DFT results

PBEsol run on SnPt9Mn2 in P4/mmm, #123, Ti atom occupying a Mn lattice site, 1 in every 4 substituted finished: N(E) within ~0.4 eV of EF = 0.686 states/eV per atom, spin polarization near EF = 28.06 %, total spin magnetic moment of the cell = 13.12 μB, maximum site-projected spin moment = 3.842 μB